LiAlO2 [P63/mmc] was studied in MS-B86bl, where its reciprocal of the direction-averaged inverse hole effective mass equals 1.178 m0.

Within DFT (PBEsol), Pb4Se2SnTe3 [I4mm] is found to have a reciprocal of the direction-averaged inverse hole effective mass of 0.180 m0.

Within rev-vdW-DF2, Cl2GeLa2 [R-3m] (+2.4% biaxial strain in the (0001) plane, other dimensions held) is found to have a reciprocal of the direction-averaged inverse hole effective mass of 0.835 m0, a strain energy Es of 9.783 meV per atom and a mean in-plane stress σ∥ (positive = tensile) of 2.186 GPa.

C3H6N8 [P-1] (at 1 GPa) was studied in r2SCAN+D3(BJ)-ATM (remark: doubtful), where its reciprocal of the direction-averaged inverse hole effective mass equals 2.943 m0.

C6H21GaN3P [Cc] was studied in DFT-LDA (remark: doubtful), where its reciprocal of the direction-averaged inverse hole effective mass equals 4.721 m0.

Within rev-vdW-DF2, Mo3Te8W [Imm2] (-0.8% uniaxial strain along [100]) (remark: doubtful) is found to have a reciprocal of the direction-averaged inverse hole effective mass of 1.588 m0.

Within DFT (PBEsol), CsF6HgSc [P312] (remark: doubtful: two programs disagree under PBEsol) is found to have a reciprocal of the direction-averaged inverse hole effective mass of 6.072 m0.

Within PBEsol+D3, B4InPSb4 [I-4] is found to have a reciprocal of the direction-averaged inverse hole effective mass of 0.235 m0.

Within LAK, calcium squarate (CaC4O4) [I4_1/amd] (remark: doubtful) is found to have a reciprocal of the direction-averaged inverse hole effective mass of 3.139 m0.

AlH6KRu [P312] was studied in TASK (remark: doubtful), where its reciprocal of the direction-averaged inverse hole effective mass equals 7.389 m0.

Au6CsFrSe4 [C2/m] (+1.6% biaxial strain in the (010) plane) was studied in r2SCAN meta-GGA (remark: doubtful: it relaxed to a cell whose proportions differ from the given one's by over 8%), where its reciprocal of the direction-averaged inverse hole effective mass equals 0.593 m0, its strain energy Es equals 0.735 meV per atom and its mean in-plane stress σ∥ (positive = tensile) equals 0.257 GPa.

Within AK13, Cu4Sc4Se7S [Imm2] (on the lattice of Cu4In4Se7S) is found to have a reciprocal of the direction-averaged inverse hole effective mass of 1.233 m0.

Hg3Sb4Sc2 [P-43m] (+3.6% uniaxial strain along [110]) was studied in DFT (PBEsol) (remark: doubtful: the gap is so narrow that the bands may be inverted), where its reciprocal of the direction-averaged inverse hole effective mass equals 0.105 m0.

Within DFT (PBEsol), manganese(II) hexafluorotitanate (MnTiF6) [P-1] (-3% biaxial strain in the (010) plane) (remark: doubtful) is found to have a reciprocal of the direction-averaged inverse hole effective mass of 1.697 m0, a strain energy Es of 3.745 meV per atom and a mean in-plane stress σ∥ (positive = tensile) of -1.510 GPa.

rhombohedral aluminium carbide [R-3m] was studied in rMGGAC, where its reciprocal of the direction-averaged inverse hole effective mass equals 0.778 m0.

TlVN2 [Fd-3m] was studied in DFT-LDA (remark: doubtful), where its reciprocal of the direction-averaged inverse hole effective mass equals 0.274 m0.

Within DFT-LDA, BiCa2I [R-3m] (on the lattice of Sr2BiI) is found to have a reciprocal of the direction-averaged inverse hole effective mass of 0.361 m0, a Hill-averaged shear modulus GH of 10.70 GPa, a Young's modulus (Voigt–Reuss–Hill average) of 26.61 GPa, an elastic stiffness coefficient c11 of 38.90 GPa and an elastic stiffness coefficient c12 of 10.57 GPa.

Bi2O7Sr2 [C2/m] (on the lattice of Ba2Bi2O7) was studied in vdW-DF-cx, where its reciprocal of the direction-averaged inverse hole effective mass equals 2.431 m0.

Within r2SCAN meta-GGA, Cs2LiNF6 [Fm-3m] (at 6 GPa) (remark: doubtful) is found to have a reciprocal of the direction-averaged inverse hole effective mass of 4.145 m0.

Cd6ZnS2Se5 [R3m] (-3.6% biaxial strain in the (0001) plane) was studied in DFT (PBEsol), where its reciprocal of the direction-averaged inverse hole effective mass equals 0.186 m0, its strain energy Es equals 21.07 meV per atom and its mean in-plane stress σ∥ (positive = tensile) equals -3.455 GPa.

Within r2SCAN meta-GGA, zinc aluminate spinel [Fd-3m] (+1% uniaxial strain along [110]) (remark: doubtful) is found to have a reciprocal of the direction-averaged inverse hole effective mass of 0.989 m0.

Cl3CoLi [Cmc2_1] was studied in r2SCAN+D3(BJ), where its reciprocal of the direction-averaged inverse hole effective mass equals 3.585 m0 and its maximum local spin moment equals 2.577 μB.

XeC2O4F2 [C2/m] (at 1 GPa) was studied in HSE06+D3(BJ) (remark: doubtful), where its reciprocal of the direction-averaged inverse hole effective mass equals 4.996 m0.

Within r2SCAN+D4, AgAl3P2Se2 [P-4m2] (remark: doubtful) is found to have a reciprocal of the direction-averaged inverse hole effective mass of 0.587 m0.